First-principles data

We ran r2SCAN+rVV10 on the clean (110) surface of InP following HBr adsorption to a coverage of 8.2 molecules/nm² (1.47 nm² slab cell) (remark: a rebuilt layer, which a real surface needn't reach; from a provisional projection) and found that its average ICOHP per intact In–P backbond prior to modification, for raised surface In coordinated to 3 added Br is -5.06 eV and its post-modification average ICOHP of the intact back-bonds to P from a raised surface In coordinated to 3 added Br is -5.05 eV.